Calculated properties

Within DFT-PBE, the (001) surface of rock-salt NbC (Fm-3m) (8.9 Å film) is found to have a density of states within about 0.2 eV of the Fermi level of 0.388 states/eV per atom.
Within WC, the (0001) facet of A7 Sb (11.0 Å film) is found to have a density of states within about 0.2 eV of the Fermi level of 0.069 states/eV per atom.
Within DFT-PBEsol, corundum-type O3Ti2 (R-3c) (remark: doubtful) is found to have a density of states within about 0.2 eV of the Fermi level of 0.425 states/eV per atom.
Within PW91, the (11-20) facet of CGa2O (P3m1) (8.3 Å film) is found to have a density of states within about 0.2 eV of the Fermi level of 0.096 states/eV per atom.
Within DFT-PBE, D022 Al3Zr is found to have a density of states within about 0.2 eV of the Fermi level of 0.345 states/eV per atom and a mean Fermi velocity of 5.935 10⁵ m/s.
Within DFT (LDA), the (010) facet of CoSiV (Pnma) (7.1 Å film) is found to have a density of states within about 0.2 eV of the Fermi level of 1.360 states/eV per atom.
Within DFT-PBEsol, As2GaIn2N (Imm2) is found to have a density of states within about 0.2 eV of the Fermi level of 0.110 states/eV per atom.
A sheet of TiPtSe3Te (Cm) (4 layers) was studied in optB86b-vdW, where its density of states within about 0.2 eV of the Fermi level equals 0.270 states/eV per atom.
PtSSe (P3m1) was studied in rev-vdW-DF2 (remark: doubtful), where its density of states within about 0.2 eV of the Fermi level equals 0.141 states/eV per atom.
Within DFT-PBEsol, a (10-10) film of ZrN (about 8 Å thick, with Hf for the outermost Zr) is found to have a density of states within about 0.2 eV of the Fermi level of 0.376 states/eV per atom.
The (111) facet of Ir2P (Fm-3m) (16.1 Å film) was studied in DFT-PBE (remark: doubtful), where its density of states within about 0.2 eV of the Fermi level equals 0.359 states/eV per atom.
Within DFT-PBEsol, the (001) facet of HfP (Fm-3m) (13.1 Å film) is found to have a density of states within about 0.2 eV of the Fermi level of 0.483 states/eV per atom.